DFT results

r2SCAN+rVV10 predicts that NiIn2Se4 [P1] has a principal component of the electric field gradient at the nickel site of 5.82 ×10²¹ V/m², a nickel electric field gradient (EFG) asymmetry parameter of 0.57, an abs(CQ) for Ni of 22.8 MHz and a highest ν_NQR(Ni) of 12.0 MHz.